{"formula": "an O vacancy near the interface of amorphous HfO2 on monolayer WSe2", "case": "4.6 Å into the amorphous HfO2 from interface 1, at a site bonded to 4 Hf", "xc": "TASK", "remark": "one site in one model; a lower structure may be missing; the same calculation in HSE06 missed its lab check", "U_eff = E(q+1) + E(q−1) − 2E(q) at q = +1 [eV]": -0.48}
{"formula": "near-interface La_Al in an a-Al2O3/a-InGa3Zn2O8 stack", "case": "z = 0.4 Å into a-InGa3Zn2O8 (z = 0 at interface 1), bonding neighbors: 5 O", "xc": "DFT (r2SCAN)", "remark": "one site in one model; includes a wider rearrangement of the stack; involves a charge at which the stack's own anions bond to each other; not converged with the cell's size", "U_eff = E(q+1) + E(q−1) − 2E(q) at q = +1 [eV]": -1.47}
{"formula": "near-interface V_O, amorphous Al2O3 on 1L MoS2", "case": "z = 5.3 Å into a-Al2O3 (z = 0 at interface 2), bonding neighbors: 3 Al", "xc": "r²SCAN+rVV10", "remark": "one site in one model; a nearby site is lower; a lower state of another sort isn't counted; not converged with the cell's size; a lower structure may be missing; the same calculation in HSE06 missed its lab check", "U_eff = E(q+1) + E(q−1) − 2E(q) at q = +1 [eV]": -1.18}
{"formula": "interstitial H near the interface of SiO2 on Si(001)", "case": "0.6 Å into the amorphous SiO2 from interface 1, bonded to 2 Si at charge +1, bonded to 1 Si at charge -1", "xc": "TASK", "remark": "one site in one model; its rebonding leaves an atom further out short of a bond; its depth differs with its charge; the same calculation in HSE06 missed its lab check", "U_eff = E(q+1) + E(q−1) − 2E(q) at q = 0 [eV]": 0.19}
{"formula": "N_O defect near the interface of SiO2 with the polar faces of Al0.25Ga0.75N", "case": "depth 1.2 Å in a-SiO2 from interface 2 with the N face (000-1) of Al0.25Ga0.75N, site with 2 Si neighbours", "xc": "HISS", "remark": "one site in one model; includes a wider rearrangement of the stack; not converged with the cell's size; the same calculation in HSE06 missed its lab check", "U_eff = E(q+1) + E(q−1) − 2E(q) at q = +2 [eV]": 1.27, "U_eff = E(q+1) + E(q−1) − 2E(q) at q = +1 [eV]": 2.32, "U_eff = E(q+1) + E(q−1) − 2E(q) at q = 0 [eV]": -0.95}
{"formula": "near-interface interstitial H atom in the SiO2-on-GaN(1-100) stack", "case": "on the a-SiO2 side, 4.6 Å from interface 1, bonds: 1 O at charge +1, 1 Si at charge -1", "xc": "hybrid DFT (HSE06)", "remark": "one site in one model; its depth differs with its charge; this method missed its lab check", "U_eff = E(q+1) + E(q−1) − 2E(q) at q = 0 [eV]": -1.81}
{"formula": "interstitial O near the interface of amorphous Al2O3 on amorphous In3GaZn2O8", "case": "5.0 Å into the amorphous Al2O3 from interface 2, bonded to 2 Al + 1 O at charge 0, bonded to 3 Al at charge -2", "xc": "HISS", "remark": "one site in one model; its depth differs with its charge; the same calculation in HSE06 missed its lab check", "U_eff = E(q+1) + E(q−1) − 2E(q) at q = -1 [eV]": -1.65}
{"formula": "interstitial O near the interface of amorphous ZrO2 on amorphous Al2O3", "case": "1.5 Å into the amorphous Al2O3 from interface 1, bonded to 1 Al + 3 Zr at charge +2, bonded to 3 Al + 1 Zr at charge -2", "xc": "TASK", "remark": "one site in one model; the defect moves or rebonds away from this site; not converged with the cell's size; its depth differs with its charge; the same calculation in HSE06 missed its lab check", "U_eff = E(q+1) + E(q−1) − 2E(q) at q = 0 [eV]": 1.64}
{"formula": "O interstitial (O_i) near the interface, m-HfO2(001) on a-SiO2", "case": "2.1 Å into the monoclinic HfO2 from interface 1, bonded to 1 O at charge +2, bonded to 1 Hf + 2 Si at charge -2", "xc": "hybrid DFT (HSE06)", "remark": "one site in one model; includes a wider rearrangement of the stack; the defect moves or rebonds away from this site; not converged with the cell's size; this method missed its lab check", "U_eff = E(q+1) + E(q−1) − 2E(q) at q = -1 [eV]": -0.78}
{"formula": "interstitial C near the interface of SiO2 on 4H-SiC(11-20)", "case": "0.7 Å into the 4H-SiC from interface 2, bonded to 1 C + 3 Si at charge +2, bonded to 1 C + 3 Si at charge -2", "xc": "TASK", "remark": "one site in one model; includes a wider rearrangement of the stack; the defect moves or rebonds away from this site; not converged with the cell's size; its depth differs with its charge; the same calculation in HSE06 missed its lab check", "U_eff = E(q+1) + E(q−1) − 2E(q) at q = +1 [eV]": 1.25, "U_eff = E(q+1) + E(q−1) − 2E(q) at q = 0 [eV]": 1.16}
{"formula": "interstitial O near the interface of amorphous SiO2 on amorphous InGaZnO4", "case": "5.7 Å into the amorphous InGaZnO4 from interface 1, bonded to 1 In + 1 O + 1 Zn at charge +2, bonded to 2 Ga + 1 In + 1 Zn at charge -2", "xc": "hybrid DFT (HSE06)", "remark": "one site in one model; the defect moves or rebonds away from this site; its depth differs with its charge; this method missed its lab check", "U_eff = E(q+1) + E(q−1) − 2E(q) at q = 0 [eV]": 1.32}
{"formula": "N_O defect near the Al2O3-on-GaN(0001) interface", "case": "depth 1.8 Å in a-Al2O3 from interface 2 with the N face (000-1) of GaN, site with 3 Al neighbours", "xc": "TASK", "remark": "one site in one model; includes a wider rearrangement of the stack; the same calculation in HSE06 missed its lab check", "U_eff = E(q+1) + E(q−1) − 2E(q) at q = +2 [eV]": 0.91, "U_eff = E(q+1) + E(q−1) − 2E(q) at q = +1 [eV]": -0.21}